Task: estimate the vdW-DF-cx result for ZnRb2F6 (Fm-3m) (lattice parameters set to Rb2HgF6 values) (remark: doubtful: a missing or small moment may come from starting with too little spin, or none).
Answer: electronic density of states near the Fermi level (within about 0.2 eV) 1.552 states/eV per atom

Q: What does HSE06 give for SnTaNbSe6 (P3m1)?
A: The electronic density of states near the Fermi level (within about 0.2 eV) is 0.398 states/eV per atom.

Q: What does r2SCAN give for AlInSc2N4 (P2/m)?
A: The frequency of the lowest Γ-point optical mode (negative values denote imaginary frequencies) is 144.2 cm^-1, the directionally averaged lattice thermal conductivity κL at room temperature is 5.919 W/(m K) and the average lattice thermal conductivity of the isotopically pure crystal at room temperature is 5.921 W/(m K).

Q: What does r2SCAN+D3(BJ) give for MgCaAsCl (R-3m)?
A: The calculated band gap is 2.3 eV.

Task: estimate the LDA+SOC result for Al3Ru4Si (Pmmm) (remark: doubtful: it includes the strain energy of another functional's geometry).
Answer: formation energy -0.7 eV per atom

Task: estimate the HSE06 result for MnRb2I4 (I4/mmm) ((001) biaxial strain, ε = -0.75%).
Answer: lattice parameter a 5.796 angstrom, c-axis lattice parameter 18.28 angstrom, volumetric mass density 3.967 g/cc, mean nearest-neighbor separation 3.127 angstrom, shortest center-to-vertex distance in the Rb coordination polyhedron 3.696 angstrom and longest Rb–X distance (X = first-shell neighbor) 4.114 angstrom

Q: What does HSE06 give for AlB3As4 (R3m) (lattice parameters set to AlB3P4 values)?
A: The calculated band gap is 0.0 eV.

Q: What does GFN1-xTB (tight binding) give for In5P3AsSb (Cm) ((001) biaxial strain, ε = +1.5%)?
A: The volume is 28 Å³/atom.